DFT results

formula; space group; theory; inverse screening radius [Å⁻¹]
KCd4P3; R-3m; a fit to the RPA's screening (on r2SCAN's bands); 1.20
CsTaO2F2; P-62m, No. 189; a fit to the RPA's screening (on r2SCAN's bands); 1.31
Ba3SbI3; Pmmm, No. 47; a fit to the RPA's screening (on r2SCAN's bands); 1.09
KCdGeAs2; P-1, No. 2; a fit to the RPA's screening (on r2SCAN's bands); 1.17
Hg3In2Se5I2; P1, No. 1; a fit to the RPA's screening (on r2SCAN's bands); 1.16
AgCdTeI; R3m, No. 160; a fit to the RPA's screening (on r2SCAN's bands); 1.15
Cs3KHBr5; P63/m, No. 176; a fit to the RPA's screening (on r2SCAN's bands); 1.20
cubic BaZrO3; Pm-3m; a fit to the RPA's screening (on r2SCAN's bands); 1.43
InGa2Se2S; P1, No. 1; a fit to the RPA's screening (on r2SCAN's bands); 1.20
Tl2Hg3S4; C2/c; a fit to the RPA's screening (on r2SCAN's bands); 1.23
potassium thallium bismuth sulfide (KTlBi2S4); P2/m, No. 10; a fit to the RPA's screening (on r2SCAN's bands); 1.19
LuAgCd3Se5; P3m1; a fit to the RPA's screening (on r2SCAN's bands); 1.20